Simulation summary

1. Pb₂SeSO₆ (Pm): LDA electron effective mass 0.63 m_e
2. LiBiO3 (R-3): AM05 electron effective mass 0.36 m_e
3. MgGeO₃ (C2/m): r²SCAN electron effective mass 0.36 m_e
4. 3R-WS₂ (R3m), ultrathin sheet, 4L: PBE+D3(BJ) electron effective mass 0.64 m_e